Computed values

hexagonal Pd6InSb (P-6m2) by PBEsol+DMFT => maximum long-time d-shell magnetic moment in the paramagnetic phase 0.014 μB, max. instantaneous d moment 0.679 μB